Calculated properties

transition state in the aqueous cleavage of the Al-O bond of [AlF2(H2O)3-OH2]⁺ by water, 3 further explicit waters, in pure water, water exchange; at this point: Al-O breaks | B3LYP-D4/C-PCM | length of the Al–O bond to the leaving group: 2.917 Å | imag. freq. (abs. value): 79 cm⁻¹
product complex of the gas-phase reaction Al(CH3CH(CH3)O)(CH3)2 + SiH3OH → Al(OSiH3)(CH3)2 + CH3CH(CH3)OH, singlet; second reactant: a molecular model of a lone silanol, in its smallest model; surface modeled: silica | ωB97X-D3(BJ) | length of the Al–O bond that is cleaved in the reaction: 1.98 Å | MBO(Al–O) for the bond broken during the reaction: 0.47 | length of the H–O bond that is cleaved in the reaction: 2.34 Å | MBO(H–O) for the bond broken during the reaction: 0.02 | Al–O distance (bond formed in the reaction): 1.75 Å | Al-O MBO (bond formed on reaction): 0.94
gaseous Al(OH)2, name: dihydroxoaluminium | ωB97X-D3(BJ) | aluminum–oxygen distance (centre to ligand): 1.703 Å | bond angle ∠(O–Al–O): 116 degrees
the second transition state in the aqueous cleavage of the Al-O bond of Al(OH)2(H2O)-OSi(OH)3 (a cluster model of a silicate of Al) by HF with H3O⁺, 3 further explicit waters, etchant at 1 mol/L, its parts already together, a path on which the metal first binds the new group; at this point: 2 H transfers | B3LYP-D4/C-PCM | length of the Al–O bond to the leaving group: 1.917 Å | imag. freq. (abs. value): 739 cm⁻¹
first intermediate in the aqueous cleavage of the Al-O bond of Al(OH)2(H2O)-OSi(OH)3 (a cluster model of a silicate of Al) by F⁻, 3 further explicit waters, etchant at 1 mol/L, a path on which the metal first binds the new group; at this point: with the bond whole and a new group other than water on the metal | B3LYP-D4/C-PCM | length of the Al–O bond to the leaving group: 1.740 Å | new-bond length d(Al–F): 1.715 Å | new bond–leaving group bond angle: 109 degrees
copper in Fm-3m, no. 225, substitutional-interstitial Al-O pair (Al on the Cu site), 108-atom host supercell | r2SCAN | Al–O distance in the lowest-energy configuration found: 1.77 Å
the reactant complex of the gas-phase ligand exchange Al(CH3CH(CH3)O)(CH3)2 + SiH3N(CH3)2 → Al(N(CH3)2)(CH3)2 + SiH3OCH(CH3)2, singlet | ωB97X-D3(BJ) | length of the Al–O bond that is cleaved in the reaction: 1.80 Å | MBO(Al–O) for the bond broken during the reaction: 0.70 | length of the Si–N bond that is cleaved in the reaction: 1.86 Å | MBO(Si–N) for the bond broken during the reaction: 0.78 | Al–N distance (bond formed in the reaction): 1.98 Å | Al-N MBO (bond formed on reaction): 0.57
first TS on the Al–O cleavage pathway for F⁻ attack on the Al2O3 model cluster Al(OH)F(H2O)-OAl(OH)2(H2O) in aqueous solution, 3 further explicit waters, etchant at 1 mol/L, a path on which the metal first binds the new group; at this point: Al-F forms and H transfer | B3LYP-D4/C-PCM | length of the Al–O bond to the leaving group: 1.825 Å | imag. freq. (abs. value): 154 cm⁻¹ | Al···F distance for the bond being formed: 2.416 Å | angle θ between the incipient bond and the bond to the leaving group (LG): 83 degrees
first transition state in the aqueous cleavage of the Al-O bond of Al(OH)2(H2O)-OSi(OH)3 (a cluster model of a silicate of Al) by HO2⁻ (keeping its O-O bond), 3 further explicit waters, etchant at 1 mol/L, a path on which the metal first binds the new group; at this point: Al-O forms and 2 H transfers | B3LYP-D4/C-PCM | length of the Al–O bond to the leaving group: 1.781 Å | imag. freq. (abs. value): 317 cm⁻¹ | Al···O distance for the bond being formed: 2.222 Å | angle θ between the incipient bond and the bond to the leaving group (LG): 83 degrees
transition state of the gas-phase ligand exchange MoO2(acac)2 + AlH3 → MoH(O)2(acac) + AlH2(acac), singlet path; acac: acetylacetonate | ωB97X-D3(BJ) | incipient Al–O bond distance: 2.45 Å | Mayer's bond order for the nascent aluminum-oxygen bond: 0.11
second transition state in the aqueous cleavage of the Al-O bond of Al(OH)2(H2O)-OSi(OH)3 (a cluster model of a silicate of Al) by H2PO4⁻, 3 further explicit waters, etchant at 1 mol/L, a path on which the metal first binds the new group; at this point: H transfer | B3LYP-D4/C-PCM | length of the Al–O bond to the leaving group: 1.918 Å | imag. freq. (abs. value): 544 cm⁻¹
molybdenum in Im-3m, no. 229, substitutional-interstitial Al-O pair (Al on the Mo site), 108-atom host supercell | r2SCAN | Al–O distance in the lowest-energy configuration found: 1.77 Å
the second intermediate in the aqueous cleavage of the Al-O bond of Al(OH)2(H2O)-OSi(OH)3 (a cluster model of a silicate of Al) by H2PO4⁻, 3 further explicit waters, etchant at 1 mol/L, a path on which the metal first binds the new group; at this point: with the bond whole and a new group other than water on the metal | B3LYP-D4/C-PCM | length of the Al–O bond to the leaving group: 1.956 Å
gas-phase ligand exchange Al(CH3CH(CH3)O)(CH3)2 + AlCl3 → Al(CH3)2Cl + Al(CH3CH(CH3)O)Cl2 | ωB97X-D3(BJ) | length of the reacting Al–O bond in the first reactant: 1.70 Å | Mayer bond index for the Al-O bond that reacts in the first reactant: 1.14 | Hirshfeld charge of Al in the first reactant: 0.61 e | R_Al–Cl (reacting bond in reactant 2): 2.07 Å | MBO of the reacting Al–Cl bond in reactant 2: 1.27 | Hirshfeld charge of the aluminum atom in the second reactant: 0.54 e
the second intermediate in the aqueous cleavage of the Al-O bond of Al(OH)2(H2O)-OSi(OH)3 (a cluster model of a silicate of Al) by HF with H3O⁺, 3 further explicit waters, etchant at 1 mol/L, its parts already together, a path on which the metal first binds the new group; at this point: with the bond whole and a new group other than water on the metal | B3LYP-D4/C-PCM | length of the Al–O bond to the leaving group: 1.997 Å | new-bond length d(Al–F): 1.766 Å | new bond–leaving group bond angle: 90 degrees
first intermediate in the aqueous cleavage of the Al-O bond of AlF2(H2O)-OAl(OH)2(H2O) (a cluster model of Al2O3) by H2O2 (keeping its O-O bond), 3 further explicit waters, etchant at 1 mol/L, a path on which the metal first binds the new group; at this point: with the bond whole and a new group other than water on the metal | B3LYP-D4/C-PCM | length of the Al–O bond to the leaving group: 1.910 Å
gas-phase protolysis Al(CH3CH(CH3)O)(CH3)2 + HCl → Al(CH3)2Cl + CH3CH(CH3)OH | ωB97X-D3(BJ) | length of the reacting Al–O bond in the first reactant: 1.70 Å | Mayer bond index for the Al-O bond that reacts in the first reactant: 1.14 | Hirshfeld charge of Al in the first reactant: 0.61 e | R_H–Cl (reacting bond in reactant 2): 1.28 Å | MBO of the reacting H–Cl bond in reactant 2: 0.99
gas-phase reaction AlH(CH3)2 + CH3OH → Al(CH3O)(CH3)2 + H2 | ωB97X-D3(BJ) | r(Al–O) for the bond formed in the first product: 1.70 Å | Mayer bond order of the new Al-O bond in the first product: 1.14 | Al Hirshfeld charge (first product): 0.62 e | H–H bond distance (new bond, second product): 0.76 Å | Mayer bond order of the newly formed hydrogen–hydrogen bond in the second product: 1.00
gaseous Al(OSiH3), name: (siloxo)aluminium | ωB97X-D3(BJ) | aluminum–oxygen distance: 1.697 Å
transition state for Al(CH3)3 + HOSiH2OSiH2OH → Al(OSiH2OSiH2OH)(CH3)2 + CH4 in the gas phase, singlet path; path: proton relay through the neighboring OH; second reactant: a molecular model of a pair of neighbouring silanols; surface modeled: silica | ωB97X-D3(BJ) | incipient Al–O bond distance: 1.89 Å | Mayer's bond order for the nascent aluminum-oxygen bond: 0.58 | incipient H–C bond distance: 2.44 Å | Mayer's bond order for the nascent hydrogen-carbon bond: 0.04 | incipient H–O bond distance: 3.09 Å | Mayer's bond order for the nascent hydrogen-oxygen bond: 0.00
first transition state in the aqueous cleavage of the Al-O bond of [Al(OH)3-OSi(OH)3]⁻ (a cluster model of a silicate of Al) by HF with H3O⁺, 3 further explicit waters, etchant at 1 mol/L, its parts already together, a path on which the metal first binds the new group; at this point: Al-F forms | B3LYP-D4/C-PCM | length of the Al–O bond to the leaving group: 1.727 Å | imag. freq. (abs. value): 125 cm⁻¹ | Al···F distance for the bond being formed: 2.721 Å | angle θ between the incipient bond and the bond to the leaving group (LG): 84 degrees
product complex of the gas-phase ligand exchange Ni(acac)2 + AlCl3 → Ni(acac)Cl + Al(acac)Cl2, triplet; acac: acetylacetonate | ωB97X-D3(BJ) | Al–O distance (bond formed in the reaction): 1.81 Å | Al-O MBO (bond formed on reaction): 1.53
the reactant complex of the gas-phase reaction Al(CH3CH(CH3)O)(CH3)2 + Si(OH)(NH2)3 → Al(OSi(NH2)3)(CH3)2 + CH3CH(CH3)OH, singlet; second reactant: a molecular model of a silanol on nitride; surface modeled: silicon nitride | ωB97X-D3(BJ) | length of the Al–O bond that is cleaved in the reaction: 1.77 Å | MBO(Al–O) for the bond broken during the reaction: 0.86 | length of the H–O bond that is cleaved in the reaction: 0.99 Å | MBO(H–O) for the bond broken during the reaction: 0.86 | Al–O distance (bond formed in the reaction): 3.44 Å | Al-O MBO (bond formed on reaction): 0.00
third transition state of the Al-O bond rupture mechanism in the wet etching of Al2O3 by aqueous HF2⁻ (cluster model Al(OH)F(H2O)-OAl(OH)2(H2O)), 3 further explicit waters, etchant at 1 mol/L, a path on which the metal first binds the new group; at this point: Al-O breaks | B3LYP-D4/C-PCM | length of the Al–O bond to the leaving group: 2.878 Å | imag. freq. (abs. value): 86 cm⁻¹
transition state of the gas-phase reaction Al(CH3CH(CH3)O)(CH3)2 + Si(NH2)4 → Al(CH3)2(NH2) + Si(NH2)3(OCH(CH3)2), singlet path, step 2 of 2; second reactant: a molecular model of an amino group; surface modeled: silicon nitride | ωB97X-D3(BJ) | length of the Al–O bond that is cleaved in the reaction: 1.94 Å | MBO(Al–O) for the bond broken during the reaction: 0.46 | length of the Si–N bond that is cleaved in the reaction: 2.83 Å | MBO(Si–N) for the bond broken during the reaction: 0.11 | Al–N distance (bond formed in the reaction): 1.85 Å | Al-N MBO (bond formed on reaction): 0.91
gaseous AlO2⁻, singlet, anion of: aluminium dioxide | ωB97X-D3(BJ) | aluminum–oxygen distance (centre to ligand): 1.630 Å | bond angle ∠(O–Al–O): 180 degrees
the product complex of the gas-phase ligand exchange Ta(CH3O)5 + AlH3 → TaH(CH3O)4 + AlH2(CH3O), singlet | ωB97X-D3(BJ) | Al–O distance (bond formed in the reaction): 1.83 Å | Al-O MBO (bond formed on reaction): 0.67
first transition state in the aqueous cleavage of the Al-O bond of Al(OH)2(H2O)-OSi(OH)3 (a cluster model of a silicate of Al) by HCl, 3 further explicit waters, etchant at 1 mol/L, its parts already together, a path on which the metal first binds the new group; at this point: Al-Cl forms | B3LYP-D4/C-PCM | length of the Al–O bond to the leaving group: 1.731 Å | imag. freq. (abs. value): 78 cm⁻¹ | Al···Cl distance for the bond being formed: 2.929 Å | angle θ between the incipient bond and the bond to the leaving group (LG): 86 degrees
transition state of the gas-phase reaction Al(CH3CH(CH3)O)(CH3)2 + cyclo[OSiH2OSiH2OSiH2OSiH2] → Al(OSiH2OSiH2OSiH2OSiH2OCH(CH3)2)(CH3)2, singlet path, step 2 of 2; second reactant: a molecular model of a siloxane ring of four Si; surface modeled: silica | ωB97X-D3(BJ) | length of the Al–O bond that is cleaved in the reaction: 1.84 Å | MBO(Al–O) for the bond broken during the reaction: 0.61 | length of the Si–O bond that is cleaved in the reaction: 1.84 Å | MBO(Si–O) for the bond broken during the reaction: 0.68 | Al–O distance (bond formed in the reaction): 1.86 Å | Al-O MBO (bond formed on reaction): 0.60
product complex of the gas-phase ligand exchange Co(acac)2 + AlH3 → CoH(acac) + AlH2(acac), quartet; acac: acetylacetonate | ωB97X-D3(BJ) | Al–O distance (bond formed in the reaction): 1.83 Å | Al-O MBO (bond formed on reaction): 1.42
saddle point for the gas-phase Si(OCH3)4 + AlH3 → SiH(OCH3)3 + AlH2(CH3O) ligand-exchange reaction, singlet-state reaction | ωB97X-D3(BJ) | incipient Al–O bond distance: 1.74 Å | Mayer's bond order for the nascent aluminum-oxygen bond: 0.90
gaseous Al(OMe)3 | PBE0-D3(BJ) | d(Al-O), centre to ligand: 1.678 Å | IAO atomic charge at the Al center: 1.50 e | q(Al) of the central atom from Bader analysis: 2.52 e